First-principles data

Calculations on a C dangling bond (backed by three Si) with P in place of the C near the interface of SiO2 on the polar faces of 4H-SiC (1.0 Å into the 4H-SiC from interface 2, the C face, (000-1), of 4H-SiC against SiO2) with HSE (remark: one site in one model; shallow levels aren't counted) yield an energetically favored charge state across the whole 4H-SiC bandgap of 0.00 e.